At the detailed balance with unit sticking on r²SCAN+rVV10//rev-vdW-DF2 level, the AlH2(CH3) adsorbate on the Al/Sc-terminated Al3Sc(111) facet (remark: the same calculation in rev-vdW-DF2 missed its lab check on binding energies; some starts fell apart, so it may be short-lived) shows a log10 k_des (s⁻¹) at 200 °C of -5.7, a log10 k_des (s⁻¹) at 300 °C of -1.8 and a log10 k_des (s⁻¹) at 400 °C of 0.9.
According to one-shot HSE06 on r²SCAN+rVV10 orbitals and geometries, a free-standing (001) slab of monoclinic (P21/c) HfO2 with 6 cation layers (with 1 × (3 O replaced by 2 N) on each face per 26 Å² cell) (remark: this method missed its lab check; the k-mesh can miss a band edge) has an ionisation energy I from bulk E_v (mean of top and bottom faces) of 8.83 eV.
According to transition-state theory on r²SCAN+rVV10, the reaction HfCp(NMe2)3 → Hf(C5H5)(NMe2)2* + NMe2* (HfCp(NMe2)3 = (cyclopentadienyl)tris(dimethylamido)hafnium) at a full inhibitor layer of 2,2,6,6-tetramethyl-3,5-heptanedione (enol) (bound by Hthd → C11H19O2* + ½ H2; 1.9 per nm²) on bare Ru(0001) slab (1.57 nm² cell, gas at 10 Pa) (remark: not checked against measurements; from a constrained structure, not a true saddle; the final products' energy is unknown; the inhibitors move aside, over an unknown barrier; with estimated vibrations) has a log10 of the net rate per site in s⁻¹ at 150 °C, for this reaction in the absence of competing ones of -51.0, a log10 of the net rate per site in s⁻¹ at 250 °C, for this reaction in the absence of competing ones of -42.6 and a log10 of the net rate per site in s⁻¹ at 350 °C, for this reaction in the absence of competing ones of -36.9.
According to r2SCAN, an O atom (bonded to 2 In and 2 Zn; 3.59 Å from the defect) at an O vacancy holding two H (charge +2; as one H on metal and a hydroxyl; the missing O was bonded to 3 In; nearest metals In at 2.1 Å, In at 2.5 Å, Zn at 2.8 Å, In at 2.9 Å and Zn at 3.4 Å) in amorphous phase of In-Ga-Zn-O with 4:2:3 cation stoichiometry (remark: such values missed their lab check; a learned potential made the glass) has a ¹⁷O C_Q of 2.13 MHz and a η_Q of 0.63.
At the optB88-vdW//rev-vdW-DF2 level, IrCl(CO) adsorbed on the Ir(111) surface precovered with 3.9 × 10^14 CO/cm² (1.03 nm² cell) (remark: the same calculation in rev-vdW-DF2 missed its lab check on clean surfaces) shows a ΔE_f (vs. Ir(s), CH4(g), H2O(g), HCl(g), H2(g)) of 0.97 eV and an adsorption energy relative to that on the clean surface (positive = destabilized) of 0.26 eV.
At the HSE06-D3(BJ)//r²SCAN+rVV10 level, the reaction Si2H6 → SiH2(SiH3)* + H* (opening one of the surface's Si-Si bonds) on Si(100)-(2×1):Cl with one Cl per dimer atom (1.18 nm² cell) (remark: not checked against measurements) shows an energy change of reaction from isolated reactants to adsorbed products of 0.52 eV.
At the rev-vdW-DF2 level, interstitial O in the Pt(111) subsurface (2.1 O atoms/nm², most stable site 2.15 to 4.3 Å deep) shows a perpendicular height of oxygen measured from the outermost atoms of the clean surface of -2.77 Å, a distance from the oxygen atom to its nearest platinum neighbor of 2.00 Å and a QTAIM charge of O of -0.71 e.
At the rev-vdW-DF2//r²SCAN+rVV10 level, the reaction Mo(NtBu)2(NMe2)2 → Mo(NtBu)2(NMe2)* + NMe2* (Mo(NtBu)2(NMe2)2 = bis(tert-butylimido)bis(dimethylamido)molybdenum) at a full inhibitor layer of bis(dimethylamino)dimethylsilane (bound by SiMe2(NMe2)2 → SiC4H12N* + C2H6N*; 1.3 per nm²), less one molecule per cell, on bare W(110) slab (1.48 nm² cell) (remark: not checked against measurements; an unconfirmed saddle; the inhibitors move aside, over an unknown barrier) shows an energy of the transition state with respect to the separated reactants of -2.77 eV and a shift of the transition-state energy by the inhibitor, inhibited less uninhibited surface, each at its best site of 1.98 eV.
According to HSE06 on r²SCAN+rVV10 geometries, wurtzite Al0.67Sc0.33N with 2.08% Mg and 2.08% Ti on the cation sublattice (stress-free, one quasi-random Al30Sc16TiMgN48 cell, uniform polarization reversal through the layered hexagonal structure) (remark: not checked against measurements) has a polarization switching barrier of 66.7 meV per formula unit.
At the HSE06-D3(BJ) on r²SCAN+rVV10 geometries level, 4-layer WSe2 with AbA CaC AbA BaB stacking (sites lettered from the bottom, anions in capitals) (remark: not checked against measurements) shows an electrostatic potential step Δφ across the slab (vacuum above minus below) of -0.6 mV and an OOP 2D polarization (positive when pointing up) of -0.005 pC/m.
At the PBEsol on r²SCAN+rVV10 geometries level, Mo(110) (clean surface) shows an E_vac − E_F of 4.7 eV.
At the transition-state theory on r²SCAN+rVV10 level, tris(acetylacetonato)ruthenium adsorbed on a full inhibitor layer of bis(dimethylamino)dimethylsilane (bound by SiMe2(NMe2)2 + H* → SiC4H12N* + C2H7N; 2.1 per nm²), less one molecule per cell, on amorphous SiO2 surface with an OH density of 4.1 nm⁻² (1.45 nm² cell) (remark: not checked against measurements; one patch of a glass that a learned potential made; the reference layer relaxed to a lower form; the slab has a lower form; with estimated vibrations) shows an E_a(molecular desorption, 250 °C) in the Arrhenius rate law of 1.10 eV, a log10 of the desorption prefactor of the molecularly adsorbed species in s⁻¹ at 250 °C of 19.3, a log10[k_des,mol (s⁻¹)] at 150 °C of 6.1, a log10[k_des,mol (s⁻¹)] at 250 °C of 8.7 and a log10[k_des,mol (s⁻¹)] at 350 °C of 10.4.